{"formula": "a-InGaZnO4 (low density, 5.24 g/cc)", "case": "Zn atom (bonded to 5 O at 1.97 to 2.27 Å), defect-free, quenched sample 2", "xc": "r2SCAN with semicore states", "remark": "such values missed their lab check; a learned potential made the glass", "quadrupole coupling C_Q of ⁶⁷Zn [MHz]": 35.8}